transition-state theory on HSE06-D3(BJ)//r2SCAN+rVV10 run on amorphous HfO2 film surface with an areal OH density of 6.7/nm², reaction HfCl4 → HfCl3* + Cl* at a full inhibitor layer of FC6H4NH2 (bound by FC6H4NH2 + OH* → C6H5NF* + H2O; 3.3 per nm²), less one molecule per cell,, 1.19 nm² cell, gas at 10 Pa (remark: not checked against measurements; one patch of a glass that a learned potential made; the product can fall back, so it assumes a further step that takes 1 s; with estimated vibrations) finished: log10 of net reaction events per site per second at 150 °C, disregarding competing reactions = -9.4, log10 of net reaction events per site per second at 250 °C, disregarding competing reactions = -7.5, log10 of net reaction events per site per second at 350 °C, disregarding competing reactions = -6.1
transition-state theory on rev-vdW-DF2//r2SCAN+rVV10 run on bare copper(111), TiBr4 adsorbed on a full inhibitor layer of aniline (bound by aniline → C6H6N* + ½ H2; 5.4 per nm²), less one molecule per cell,, 1.48 nm² cell, gas at 10 Pa (remark: not checked against measurements; with estimated vibrations) finished: common logarithm of the fraction of sites occupied by the intact molecule at equilibrium at 400 °C, disregarding reactions = -10.8
transition-state theory on rev-vdW-DF2//r2SCAN+rVV10 run on bare W(110), tris(cyclopentadienyl)lanthanum adsorbed on a full inhibitor layer of butanethiol (bound by BuSH → C4H9S* + ½ H2; 6.1 per nm²), less one molecule per cell,, 1.48 nm² cell, gas at 10 Pa (remark: not checked against measurements; the reference layer relaxed to a lower form; with estimated vibrations) finished: common logarithm of the fraction of sites occupied by the intact molecule at equilibrium at 250 °C, disregarding reactions = -7.8
transition-state theory on rev-vdW-DF2//r2SCAN+rVV10 run on bare ruthenium(0001), reaction Ru(tmm)(CO)3 → Ru(tmm)(CO)2* + CO* (Ru(tmm)(CO)3 = tricarbonyl(trimethylenemethane)ruthenium) at a full inhibitor layer of imidazole (bound by imidazole → C3H3N2* + ½ H2; 4.4 per nm²), less one molecule per cell,, 1.57 nm² cell, gas at 10 Pa (remark: not checked against measurements; from a constrained structure, not a true saddle; the inhibitors move aside, over an unknown barrier; the top may be a constrained point on the way into the layer; with estimated vibrations) finished: log10 of the rate constant from the adsorbed state in s⁻¹ at 250 °C = 1.6
transition-state theory on rev-vdW-DF2//r2SCAN+rVV10 run on wurtzite-structure (B4) CoO(0001) with 5.7 bridging OH per nm², standing in for the native oxide of cobalt, reaction HfCl4 → HfCl3* + Cl* at a full inhibitor layer of 3-hexyne (bound by hexyne + H* → C6H11*; 2.8 per nm²), less one molecule per cell,, 1.40 nm² cell, gas at 10 Pa (remark: not checked against measurements; this method nearly closes the oxide's gap; with estimated vibrations) finished: log10 of the rate constant from the adsorbed state in s⁻¹ at 250 °C = 11.6
r2SCAN+rVV10 run on bare TiN(100), reaction Mo(cht)(CO)3 → C10H7MoO3* + H* (by C-H scission, on the surface's metal atoms; Mo(cht)(CO)3 = tricarbonyl(cycloheptatriene)molybdenum) at a full inhibitor layer of pyridine (bound by pyridine → C5H4N* + ½ H2; 4.5 per nm²), less one molecule per cell,, 1.78 nm² cell (remark: not checked against measurements; its electronic state is in doubt) finished: reaction barrier from the adsorbed state = 2.35 eV
optB88-vdW//r2SCAN+rVV10 run on amorphous SiO2 film surface with an areal OH density of 4.1/nm², Mo(CO)6 adsorbed on a full inhibitor layer of octylphosphonic acid (bound by OctPO3H2 + OH* → PC8H18O3* + H2O; 4.1 per nm²), less one molecule per cell,, 1.45 nm² cell (remark: not checked against measurements; one patch of a glass that a learned potential made; the reference layer relaxed to a lower form; the slab has a lower form) finished: molecular adsorption energy (negative if bound) = -0.70 eV
transition-state theory on rev-vdW-DF2//r2SCAN+rVV10 run on Ru(0001) surface covered by disordered RuO2 with 3.8 OH/nm² (Ru native-oxide model), reaction C3H9OSi* + H* → C3H10OSi at a full inhibitor layer of (dimethylamino)trimethylsilane (bound by SiMe3(NMe2) + H* → SiC3H9* + C2H7N; 2.5 per nm²), 1.57 nm² cell (remark: r2SCAN+rVV10 missed its lab check on layers' densities and losses; its electronic state is in doubt; one patch of a glass that a learned potential made) finished: activation energy of the forward reaction from the local Arrhenius slope at 250 °C = 0.48 eV, log10(k_f/s⁻¹) at 250 °C = 8.7, log10 k_r (reverse reaction, k_r in s⁻¹) at 250 °C = 10.2, −k_B d ln k_des/d(1/T) of the gaseous product at 250 °C = 1.28 eV, log10[k_des(product) (s⁻¹)] at 250 °C = 6.4